the reaction ZrF2Cl2(g) → ZrFCl2(g) + F(g) was studied in CCSD(T)//ωB97X-D3(BJ) (remark: not checked against measurements), where its bond cleavage energy at 0 K equals 6.59 eV.
the separation of gas-phase Hf(NH3) into neutral Hf and NH3 fragments was studied in r2SCAN-D4//ωB97X-D3(BJ) (remark: not checked against measurements; an atom's spin-orbit lowering may be too small), where its bond cleavage energy at 0 K equals 0.71 eV.
Within CCSD(T)//ωB97X-D3(BJ), the gas-phase dissociation Co(SiCl3) → Co + SiCl3 (remark: not checked against measurements) is found to have a bond cleavage energy at 0 K of 2.81 eV.
Within B2GP-PLYP-D3(BJ)//ωB97X-D3(BJ), the reaction GaCl3(PH3)(g) → GaCl2(PH3)(g) + Cl(g) (remark: not checked against measurements) is found to have a bond cleavage energy at 0 K of 4.36 eV.